Simulation summary

ZnYAsO (P4/nmm) by r2SCAN with spin–orbit coupling => conductivity-to-relaxation-time ratio (undoped, a direction, 900 K) 0.0022 ×10¹⁸ per Ω m s, σc/τ (undoped, 900 K) 0.00051 ×10¹⁸ per Ω m s
Ag2TeSe2S (Cc) by HSE06 with spin–orbit coupling => σ/τ (undoped, 600 K) 4.4e-05 ×10¹⁸ per Ω m s, σ/τ (undoped, 900 K) 0.0048 ×10¹⁸ per Ω m s